Computed values

Within rigid-ion Morse (force field), high-temperature clinoenstatite (MgSiO3) (space group C2/c) is found to have a relative energy vs. the Pbcn polymorph of -3.67 meV atom⁻¹.
rutile (TiO2) was studied in GGA-PBE (remark: doubtful: it includes the strain energy of another functional's geometry), where its relative energy vs. the Pbcn polymorph equals 4.14 meV atom⁻¹.
tetragonal MgH2 was studied in PET-OMAD-S (machine-learned potential), where its relative energy vs. the Pbcn polymorph equals 0.510 meV atom⁻¹.